Simulation summary

- monoclinic HfO2 [P21/c], Sr on Hf's site next to a vacancy of O, charge +1, spin 1/2, on the O site with 3 Hf at a mean 2.08 Å, about C1 symmetry, nucleus: O with 3 Hf at 2.05 to 2.19 Å, 2.38 Å from the atom with the most spin: HSE06 (remark: this charge is never the stable one) net p spin on the atom (in its PAW sphere) 0.201 electrons
- argutite (GeO₂), As-for-Ge substitution paired with the O vacancy, charge 0, spin 1/2, about Cs symmetry, nucleus: O with 2 Ge at 1.83 to 1.92 Å and 1 As at 1.97 Å, 1.92 Å from the atom with the most spin: HSE06 (remark: this charge is never the stable one) net p spin on the atom (in its PAW sphere) 0.070 electrons
- GaN, Al-for-Ga substitution paired with a Li-for-Ga substitution, charge 0, spin 1, about C1 symmetry, nucleus: N with 3 Ga at 1.95 Å and 1 Li at 2.32 Å, with the most spin, mean of 2 alike: HSE06 net p spin on the atom (in its PAW sphere) 0.505 electrons
- quartz (SiO₂) [#154], Al-for-Si substitution paired with a S-for-O substitution, charge +2, spin 1/2, about C1 symmetry, nucleus: O with 1 S at 1.58 Å and 1 Si at 1.74 Å, 1.58 Å from the atom with the most spin: HSE06 net p spin on the atom (in its PAW sphere) 0.138 electrons
- ZnGaInO₄ [#10], Tc-for-Ga substitution, Ga and Zn ordered in rows, charge 0, spin 2, about Cs symmetry, nucleus: O with 2 Zn at 1.94 to 1.95 Å, 1 Ga at 2.02 Å and 1 Tc at 2.20 Å, 2.2 Å from the atom with the most spin: HSE06 net p spin on the atom (in its PAW sphere) 0.093 electrons
- alpha-Al₂O₃ [#167], C-for-O substitution paired with a Ga-for-Al substitution, charge +3, spin 1/2, about C1 symmetry, nucleus: O with 4 Al at 1.85 to 2.01 Å, 2.49 Å from the atom with the most spin: HSE06 net p spin on the atom (in its PAW sphere) 0.033 electrons
- h-BN [P63/mmc], C on N's site next to Mg on B's site, at the measured lattice, charge +1, spin 1/2, about Cs symmetry, nucleus: N with 2 B at 1.44 Å and 1 Mg at 2.01 Å, with the most spin, mean of 2 alike: HSE06 net p spin on the atom (in its PAW sphere) 0.342 electrons
- diamond (C), substitutional Al dopant paired with a substitutional N dopant, charge -1, spin 1/2, about Cs symmetry, nucleus: N with 2 C at 1.41 Å and 1 Al at 1.71 Å, part of the defect, 1.99 Å from the atom with the most spin: HSE06 net p spin on the atom (in its PAW sphere) 0.142 electrons
- monoclinic Ga₂O₃, Bi-for-Ga substitution, charge +1, spin 1/2, on the Ga site with 6 O at a mean 2.00 Å, about Cs symmetry, nucleus: O with 2 Ga at 1.86 to 1.97 Å and 1 Bi at 2.14 Å, 2.14 Å from the atom with the most spin, mean of 2 alike: HSE06 net p spin on the atom (in its PAW sphere) 0.136 electrons
- hexagonal La2O3 [P-3m1], Al on La's site next to Sr on La's site, charge 0, spin 1/2, about C1 symmetry, nucleus: O with 1 Al at 1.79 Å and 3 La at 2.49 to 3.24 Å, 2.74 Å from the atom with the most spin: HSE06 (remark: a lower, rearranged state exists) net p spin on the atom (in its PAW sphere) 0.099 electrons
- AlN, C-for-N substitution paired with a Li-for-Al substitution, charge -2, spin 1/2, about C3v symmetry, nucleus: Li with 3 N at 1.99 to 2.00 Å and 1 C at 2.21 Å, part of the defect, 2.21 Å from the atom with the most spin: HSE06 net p spin on the atom (in its PAW sphere) 0.008 electrons
- C-type Y₂O₃, Ca-for-Y substitution, charge 0, spin 1/2, on the Y site with 6 O at a mean 2.28 Å, about C1 symmetry, nucleus: O with 3 Y at 2.24 to 2.28 Å and 1 Ca at 2.37 Å, 2.96 Å from the atom with the most spin: HSE06 (remark: a lower, rearranged state exists) net p spin on the atom (in its PAW sphere) 0.024 electrons
- HfZrO4 [Pc], C on O's site next to F on O's site, polar orthorhombic phase, Hf and Zr in alternate (001) planes, charge 0, spin 1/2, on the O site with 1 Hf and 2 Zr at a mean 2.11 Å and the O site with 2 Hf and 2 Zr at a mean 2.19 Å, about C1 symmetry, nucleus: O with 2 Zr at 2.13 to 2.25 Å and 2 Hf at 2.15 to 2.25 Å, 2.55 Å from the atom with the most spin: HSE06 (remark: this charge is never the stable one) net p spin on the atom (in its PAW sphere) 0.044 electrons
- monoclinic ZrO₂, C-for-O substitution paired with a Ta-for-Zr substitution, charge 0, spin 1/2, on the O site with 4 Zr at a mean 2.21 Å, about C1 symmetry, nucleus: O with 3 Zr at 2.05 to 2.18 Å, 2.95 Å from the atom with the most spin: HSE06 (remark: this charge is never the stable one) net p spin on the atom (in its PAW sphere) 0.016 electrons
- rutile TiO₂ [#136], Y-for-Ti substitution, charge 0, spin 1/2, about C1 symmetry, nucleus: O with 3 Ti at 2.11 to 2.17 Å, with the most spin: HSE06 net p spin on the atom (in its PAW sphere) 0.707 electrons
- sinoite (Si₂N₂O), N-on-O antisite defect paired with an O-on-N antisite defect, charge +1, spin 1/2, about C1 symmetry, nucleus: N with 3 Si at 1.69 to 1.74 Å, 2.78 Å from the atom with the most spin: HSE06 net p spin on the atom (in its PAW sphere) 0.022 electrons